Formula  Symmetry  Method  Result
GaSc₈S₄  I4/m  r2SCAN meta-GGA  colour CIELAB (L*) 72; colour CIELAB (a*) 3; colour CIELAB (b*) 3; colour CIELAB (C*) 4
Zr₃GeAs₂  Immm  r2SCAN meta-GGA  nearest neighbours (Zr–Ge) 2.72 Å; nearest neighbours (Zr–As) 2.73 Å